hexagonal MgLu2 (No. 194) by SevenNet-0 (machine-learned potential) → minimum optical phonon frequency ω_min at the Γ point (imaginary modes negative) 41.08 1/cm
rhombohedral AuLi3Se2 (No. 167) by GGA-PBEsol → bulk elastic modulus 35 GPa
trigonal Al2In4PSb5 (No. 156), -1.5% biaxial strain in the (0001) plane by r²SCAN+SOC (remark: doubtful: so small a gap may close between the k-points) → theoretical energy gap 0.06 eV
rhombohedral Au2Nb3Ti3 (No. 155) by HISS → theoretical energy gap 0.00 eV
orthorhombic ordered In0.8Al0.2Sb0.2P0.8 (No. 44) by BEEF-vdW → direction-averaged hole mass mh (harmonic mean) 0.106 m_e, mixing enthalpy with respect to Imm2 In4AlSb5 and Imm2 In4AlP5 30.12 meV per atom
monoclinic Au2Cu (No. 12) by r2SCAN meta-GGA → average DOS within approximately ±0.2 eV of the Fermi level 0.270 states/eV per atom
tetragonal Zn2Pt2Ba (No. 139) by GGA-PBEsol (remark: without LO-TO splitting) → ω_max(Γ) 173 1/cm
trigonal ZrWS2Se2 (No. 156), +1.6% biaxial strain in the (0001) plane by HSE06 hybrid DFT → average DOS within approximately ±0.2 eV of the Fermi level 0.220 states/eV per atom
tetragonal ordered In0.4Ga0.6N (No. 119) by GGA-PBEsol → GH 77.48 GPa, Young's modulus (Voigt–Reuss–Hill average) 200.8 GPa, second-order elastic constant C11 294.2 GPa, second-order elastic constant C12 61.31 GPa, second-order elastic constant C13 133.6 GPa
beta-Mg2P2O7 by r2SCAN meta-GGA (remark: without LO-TO splitting) → ω_max(Γ) 1142 1/cm
rhombohedral ZnPb4S3Se2 (No. 160) by LAK → theoretical energy gap 1.09 eV
tetragonal SnMnSr2O6 (No. 87), +1.2% biaxial strain in the (001) plane by GGA-PBEsol (remark: without LO-TO splitting) → ω_max(Γ) 748 1/cm